Formula; Symmetry; Case; Method; Volume change [%]
ordered Ba₀.₅Sr₀.₅HgSb; P3̄m1; under 6 GPa; DFT-r2SCAN; -12.67